compound, symmetry, theory, result, measured
NbO2, P21/c, HSE, computed min. direct gap 1.57 eV; computed band gap with SOC 1.16 eV, NbO2 (I41/a): band gap 0.88 eV
C13H17BrCl2N2OPtS, P-1, r²SCAN+rVV10, computed min. direct gap (incl. SOC) 3.77 eV, -
Cl1 H3 Sr2, #164, r²SCAN, energy separation between the two highest valence bands 2.82 eV, -
In3 Ir2 La3, #12, r²SCAN, C_abs/V of a small sphere in water (400–700 nm) 17 μm²/μm³; C_abs/V of a small sphere in water (700–1350 nm) 5.6 μm²/μm³, -